Formula	Case	Method	Remark	Result
an O vacancy with added S near the interface of amorphous SiO2 on amorphous InGaZnO4	1.6 Å into the amorphous SiO2 from interface 1	hybrid DFT (HSE06)	one site in one model	M_tot (spin) for charge state +2 0.00 μB; shortest bond distance from the S atom, to a neighbouring O, charge state +2 1.660 Å; IAO charge of the S atom, charge state +2 0.33 e
a Si vacancy near the interface of SiO2 on 4H-SiC(1-100)	3.7 Å into the 4H-SiC from interface 1, at a site bonded to 4 C	hybrid DFT (HSE06)	one site in one model; the defect moves or rebonds away from this site	M_tot (spin) for charge state +2 0.00 μB; d_min(C–C) across the vacancy, q = +2 1.51 Å
one Br atom on isolated single-layer h-BN with a tetravacancy of one N and its three neighbours, functionalized with 6 H atoms, one on each rim atom	where it lands	HSE06-D3(BJ) on r2SCAN+rVV10 geometries	-	net spin moment 1 μB; theoretical Eg at Γ (74-atom periodic sheet) 1.25 eV
a Si dangling bond (backed by two Si and one O) with added H near the interface of Al-doped HfO2/SiO2 on Si(001)	0.6 Å into the Si from interface 1, the upper (001) face of Si against SiO2	hybrid DFT (HSE06)	one site in one model	M_tot (spin) for charge state 0 0.00 μB
H interstitial adjacent to the As-terminated GaAs(001)/Al₂O₃ interface	3.5 Å into the amorphous Al2O3 from interface 2, the lower As-terminated (001) face of GaAs against Al2O3, bonded to 1 O at charge +1, bonded to 1 Al at charge -1	hybrid DFT (HSE06)	one site in one model	M_tot (spin) for charge state +1 0.00 μB; shortest bond distance from the H atom, to a neighbouring O, charge state +1 0.964 Å; IAO charge of the H atom, charge state +1 0.41 e
Mo on Si's site near the interface of amorphous SiO2 on monolayer MoS2	5.3 Å into the amorphous SiO2 from interface 2, at a site bonded to 4 O	HSE06+D3(BJ)	one site in one model	M_tot (spin) for charge state +1 1 μB; shortest bond distance from the Mo atom, to a neighbouring O, charge state +1 1.801 Å; IAO charge of the Mo atom, charge state +1 1.84 e; largest atomic Hirshfeld spin population, on Mo, charge state +1 0.76 μB
Si₄O₅N₂/Si(001)	Si dangling bond (backed by three Si, a model of the Pb1 centre) with As in place of the Si near the interface, 1.1 Å into the Si from interface 2	hybrid DFT (HSE06)	one site in one model	M_tot (spin) for charge state +1 1 μB; shortest bond distance from the As atom, to a neighbouring Si, charge state +1 2.347 Å; IAO charge of the As atom, charge state +1 -0.06 e; largest atomic Hirshfeld spin population, on As, charge state +1 0.64 μB
F-decorated O vacancy near the Al₂O₃ interface on the As-terminated In₀.₅Ga₀.₅As(001) surface	1.8 Å into the amorphous Al2O3 from interface 1, the upper As-terminated (001) face of In0.5Ga0.5As against Al2O3	hybrid DFT (HSE06)	one site in one model	M_tot (spin) for charge state -1 0.00 μB; shortest bond distance from the F atom, to a neighbouring Al, charge state -1 1.834 Å; IAO charge of the F atom, charge state -1 -0.49 e
nitrogen on the oxygen site near the interface of a-HfO₂ on a-InGaZn₄O₇	0.8 Å into the amorphous InGaZn4O7 from interface 2, at a site bonded to 1 Hf + 1 In + 2 Zn	hybrid DFT (HSE06)	one site in one model	M_tot (spin) for charge state 0 1 μB; shortest bond distance from the N atom, to a neighbouring Zn, charge state 0 1.929 Å; IAO charge of the N atom, charge state 0 -0.96 e; largest atomic Hirshfeld spin population, on N, charge state 0 0.72 μB
a Ga vacancy with added H near the interface of Al2SiO5 on GaN(0001)	3.5 Å into the GaN from interface 1, the Ga face, (0001), of GaN against Al2SiO5	hybrid DFT (HSE06)	one site in one model	M_tot (spin) for charge state -1 1 μB; shortest bond distance from the H atom, to a neighbouring N, charge state -1 1.027 Å; IAO charge of the H atom, charge state -1 0.32 e; largest atomic Hirshfeld spin population, on N, charge state -1 0.73 μB
complex of hydrogen with silicon-site indium close to where HfO₂ meets (001)-oriented Si	3.0 Å into the Si from interface 1, the upper (001) face of Si against HfO2	hybrid DFT (HSE06)	one site in one model; its depth differs with its charge	M_tot (spin) for charge state +1 1 μB; largest atomic Hirshfeld spin population, on Si, charge state +1 0.13 μB
oxygen vacancy with 2 nearby Hf replaced by 2 Y, near the interface of monoclinic HfO₂(001) with amorphous SiO₂	0.2 Å into the monoclinic HfO2 from interface 1	hybrid DFT (HSE06)	one site in one model; the defect moves or rebonds away from this site	M_tot (spin) for charge state 0 0.00 μB
H interstitial in the interfacial region of amorphous SiO₂ on the (2̄01) surface of β-Ga₂O₃	1.6 Å into the amorphous SiO2 from interface 2, bonded to 1 O at charge +1, bonded to 1 Ga at charge -1	hybrid DFT (HSE06)	one site in one model; its depth differs with its charge	M_tot (spin) for charge state +1 0.00 μB; shortest bond distance from the H atom, to a neighbouring O, charge state +1 0.962 Å; IAO charge of the H atom, charge state +1 0.42 e
N on Si's site with added H near the interface of Si3N4 on Si(001)	9.0 Å into the Si from interface 2	hybrid DFT (HSE06)	one site in one model	M_tot (spin) for charge state +1 1 μB; largest atomic Hirshfeld spin population, on Si, charge state +1 0.44 μB
oxygen interstitial close to the amorphous HfO₂/amorphous In₂O₃ interface	3.4 Å into the amorphous HfO2 from interface 2, bonded to 3 Hf + 1 O at charge 0, bonded to 3 Hf at charge -2	hybrid DFT (HSE06)	one site in one model; its depth differs with its charge	M_tot (spin) for charge state -2 0.00 μB; shortest bond distance from the O atom, to a neighbouring Hf, charge state -2 2.038 Å; IAO charge of the O atom, charge state -2 -0.74 e
zinc on the hafnium site near the interface of a-HfO₂ on a-In₃GaZn₂O₈	0.9 Å into the amorphous HfO2 from interface 2, at a site bonded to 8 O	hybrid DFT (HSE06)	one site in one model	M_tot (spin) for charge state 0 0.00 μB; shortest bond distance from the Zn atom, to a neighbouring O, charge state 0 1.988 Å; IAO charge of the Zn atom, charge state 0 1.52 e
near-interface V_Al in a pseudomorphic Al₀.₂₅Ga₀.₇₅N/GaN(0001) heterostructure	3.5 Å into the Al0.25Ga0.75N from interface 2, the N face, (000-1), of GaN against Al0.25Ga0.75N, at a site bonded to 4 N	hybrid DFT (HSE06)	one site in one model; a broken-symmetry spin state	M_tot (spin) for charge state +1 0.00 μB; d_min(N–N) across the vacancy, q = +1 3.55 Å; largest atomic Hirshfeld spin population, on N, charge state +1 -0.76 μB
an N dangling bond (backed by two Si and one Ga) with added F near the interface of Si3N4 on the polar faces of Al0.25Ga0.75N	1.3 Å into the amorphous Si3N4 from interface 1, the metal face, (0001), of Al0.25Ga0.75N against Si3N4	hybrid DFT (HSE06)	one site in one model; the passivant doesn't stay bonded at the defect; the defect moves or rebonds away from this site	M_tot (spin) for charge state -1 1 μB; shortest bond distance from the F atom, to a neighbouring Al, charge state -1 1.871 Å; IAO charge of the F atom, charge state -1 -0.53 e; largest atomic Hirshfeld spin population, on N, charge state -1 0.49 μB
O vacancy with added NH near the interface of SiO2 on Si0.5Ge0.5(001) strained to Si	0.3 Å into the Si0.5Ge0.5 from interface 1	hybrid DFT (HSE06)	one site in one model; the passivant doesn't stay bonded at the defect; its rebonding leaves an atom further out short of a bond	M_tot (spin) for charge state -1 1 μB; largest atomic Hirshfeld spin population, on Si, charge state -1 0.49 μB
C vacancy (V_C) near the Al₂O₃/4H-SiC(0001) interface	4.0 Å into the 4H-SiC from interface 1, the Si face, (0001), of 4H-SiC against Al2O3, at a site bonded to 4 Si	hybrid DFT (HSE06)	one site in one model	M_tot (spin) for charge state 0 0.00 μB; d_min(Si–Si) across the vacancy, q = 0 2.66 Å
complex of one nitrogen vacancy and 2 hydrogen atoms near the interface of Al₂O₃ on GaN(0001)	0.9 Å into the GaN from interface 2, the N face, (000-1), of GaN against Al2O3	hybrid DFT (HSE06)	one site in one model; the passivant doesn't stay bonded at the defect; the defect moves or rebonds away from this site	M_tot (spin) for charge state +5 0.00 μB
nitrogen on the oxygen site near the interface of a-Al₂O₃ on a-InGa₃Zn₂O₈	0.2 Å into the amorphous InGa3Zn2O8 from interface 1, at a site bonded to 1 Al + 1 Ga + 1 Zn	hybrid DFT (HSE06)	one site in one model	M_tot (spin) for charge state +2 1 μB; shortest bond distance from the N atom, to a neighbouring O, charge state +2 1.327 Å; IAO charge of the N atom, charge state +2 -0.38 e; largest atomic Hirshfeld spin population, on N, charge state +2 0.58 μB
Ga on In's site beside a vacancy of Se in free-standing monolayer InSe	-	hybrid DFT (HSE06)	such sites, shapes and spins missed their lab check	net spin polarization N_↑ − N_↓ in the -2 charge state 0.0 μB; shortest Ga–Se interatomic distance at charge -2 2.51 Å; Bader charge of the Ga atom in charge state -2 0.40 e
nitrogen on the oxygen site near the interface of a-HfO₂ on a-InGa₃Zn₂O₈	1.1 Å into the amorphous HfO2 from interface 1, at a site bonded to 3 Hf	hybrid DFT (HSE06)	one site in one model	M_tot (spin) for charge state 0 1 μB; shortest bond distance from the N atom, to a neighbouring Hf, charge state 0 2.091 Å; IAO charge of the N atom, charge state 0 -0.68 e; largest atomic Hirshfeld spin population, on N, charge state 0 0.74 μB